A Zn atom (bonded to 4 O; 3.53 Å from the defect) at an O vacancy holding one H (charge -1; as H on metal; the missing O was bonded to 2 In and 2 Zn; nearest metals In at 2.0 Å, Zn at 2.0 Å, In at 2.1 Å, Zn at 2.3 Å and Ga at 3.4 Å) in a-InGaZnO (In:Ga:Zn = 2:1:2) was studied in r²SCAN (remark: not checked against measurements; a learned potential made the glass; it may ionize in a larger cell; metals trap two of the electrons, and in HSE06 such forms are almost never as stable as charge +1; without the cell's charged background, about 0.2 eV higher per unit of positive charge; with the core hole its sign may differ), where its initial-state Zn 1s binding-energy shift (relative to its element's mean in the defect-free film) equals -0.16 eV and its initial-state Zn 1s binding-energy shift (relative to the same atom without the defect) equals 0.00 eV.

A Zn atom (bonded to 4 O; 3.32 Å from the defect) at an O vacancy holding one H (charge -1; as H on metal; the missing O was bonded to 2 In and 2 Zn; nearest metals Zn at 2.0 Å, In at 2.0 Å, Zn at 2.2 Å, In at 2.4 Å and Zn at 3.1 Å) in a-InGaZnO (In:Ga:Zn = 5:1:6) was studied in r²SCAN (remark: not checked against measurements; a learned potential made the glass; it may ionize in a larger cell; metals trap two of the electrons, and in HSE06 such forms are almost never as stable as charge +1; without the cell's charged background, about 0.2 eV higher per unit of positive charge; with the core hole its sign may differ), where its initial-state Zn 1s binding-energy shift (relative to its element's mean in the defect-free film) equals 0.22 eV and its initial-state Zn 1s binding-energy shift (relative to the same atom without the defect) equals 0.00 eV.

Within r²SCAN, a Zn atom (bonded to 4 O; 3.39 Å from the defect) at an O vacancy (charge 0; the missing O was bonded to 1 In and 2 Zn; nearest metals Zn at 1.7 Å, In at 1.8 Å, Zn at 2.3 Å, Zn at 3.4 Å and Zn at 3.5 Å) in amorphous ternary oxide containing indium and zinc in a mole ratio of 1 to 1 (remark: not checked against measurements; a learned potential made the glass; the structure isn't a minimum in HSE06; with the core hole its sign may differ) is found to have an initial-state Zn 1s binding-energy shift (relative to its element's mean in the defect-free film) of 0.07 eV and an initial-state Zn 1s binding-energy shift (relative to the same atom without the defect) of 0.04 eV.

A Zn atom (bonded to 4 O; 2.48 Å from the defect) at an O vacancy holding two H (charge +2; as one H on metal and a hydroxyl; the missing O was bonded to 3 In and 1 Zn; nearest metals In at 2.0 Å, Zn at 2.3 Å, In at 2.4 Å, In at 2.8 Å and Zn at 2.8 Å) in amorphous In-Ga-Zn oxide (In:Ga:Zn = 2:1:3) was studied in r²SCAN (remark: not checked against measurements; a learned potential made the glass; without the cell's charged background, about 0.2 eV higher per unit of positive charge; with the core hole its sign may differ), where its initial-state Zn 1s binding-energy shift (relative to its element's mean in the defect-free film) equals 0.08 eV and its initial-state Zn 1s binding-energy shift (relative to the same atom without the defect) equals 0.26 eV.

A Zn atom (bonded to 4 O; 3.89 Å from the defect) at interstitial H (charge -1; as H on metal; nearest metals Zn at 1.7 Å, Zn at 1.7 Å, Zn at 1.7 Å, Zn at 3.3 Å and Zn at 3.4 Å) in amorphous ternary oxide containing indium and zinc in a mole ratio of 1 to 5 was studied in r²SCAN (remark: not checked against measurements; a learned potential made the glass; usually not the lowest form at this charge; without the cell's charged background, about 0.2 eV higher per unit of positive charge; with the core hole its sign may differ), where its initial-state Zn 1s binding-energy shift (relative to its element's mean in the defect-free film) equals 0.30 eV and its initial-state Zn 1s binding-energy shift (relative to the same atom without the defect) equals -0.06 eV.

Within r²SCAN, a Zn atom (bonded to 4 O; 2.28 Å from the defect) at interstitial H (charge -1; as H on metal; nearest metals Zn at 1.6 Å, In at 1.8 Å, Zn at 2.3 Å, Zn at 3.3 Å and In at 3.4 Å) in amorphous ternary oxide containing indium and zinc in a mole ratio of 1 to 2 (remark: not checked against measurements; a learned potential made the glass; usually not the lowest form at this charge; without the cell's charged background, about 0.2 eV higher per unit of positive charge; with the core hole its sign may differ) is found to have an initial-state Zn 1s binding-energy shift (relative to its element's mean in the defect-free film) of 0.03 eV and an initial-state Zn 1s binding-energy shift (relative to the same atom without the defect) of 0.24 eV.

Within r²SCAN, a Zn atom (bonded to 4 O; 3.79 Å from the defect) at an O vacancy holding one H (charge -1; as H on metal; the missing O was bonded to 2 Ga and 2 Zn; nearest metals Zn at 1.8 Å, Zn at 2.2 Å, Ga at 2.7 Å, Ga at 3.1 Å and Ga at 3.4 Å) in a-InGaZnO (In:Ga:Zn = 1:3:6) (remark: not checked against measurements; a learned potential made the glass; it may ionize in a larger cell; metals trap two of the electrons, and in HSE06 such forms are almost never as stable as charge +1; without the cell's charged background, about 0.2 eV higher per unit of positive charge; with the core hole its sign may differ) is found to have an initial-state Zn 1s binding-energy shift (relative to its element's mean in the defect-free film) of -0.19 eV and an initial-state Zn 1s binding-energy shift (relative to the same atom without the defect) of 0.07 eV.

A Zn atom (bonded to 4 O; to 5 O without the defect; 3.60 Å from the defect) at an O vacancy (charge 0; the missing O was bonded to 2 In and 2 Zn; nearest metals In at 1.9 Å, In at 1.9 Å, Zn at 2.2 Å, Zn at 2.3 Å and Ga at 3.4 Å) in amorphous InGaZnO4 generated with a cooling rate of 3 K/ps was studied in r²SCAN (remark: not checked against measurements; a learned potential made the glass; with the core hole its sign may differ), where its initial-state Zn 1s binding-energy shift (relative to its element's mean in the defect-free film) equals 0.26 eV and its initial-state Zn 1s binding-energy shift (relative to the same atom without the defect) equals 0.41 eV.